DFT results

1. orthorhombic Rh2Ir (Immm): DFT (PBEsol) formation energy -0.03 eV/atom
2. cubic Na3AuO (Pm-3m), +1% biaxial strain in the (001) plane: BEEF-vdW calculated smallest direct gap 1.054 eV
3. trigonal Ti6N (P-31m), +1% biaxial strain in the (0001) plane: MS-PBEl calculated band gap 0.00 eV
4. orthorhombic Sc2Ga3AlN6 (Cmmm): DFT (PBEsol) bulk modulus 219 GPa
5. Mg2PdAg (Fm-3m): BLYP density of states within about 0.2 eV of the Fermi level 0.338 states/eV per atom, mean Fermi velocity 11.08 10⁵ m/s
6. tetragonal HfZrZnAg (P4mm): PET-MAD-S 1.6 (machine-learned potential) (remark: doubtful: it relaxed to a cell whose proportions differ from the given one's by over 8%; without LO-TO splitting) highest zone-center phonon frequency 187 cm-1
7. rhombohedral Nb2Mn3Si (R-3m): DFT (PBEsol) net magnetic moment 0.45 μB/atom
8. CsK4H5 (C2/m): DFT-LDA volume 22.1 Å³/atom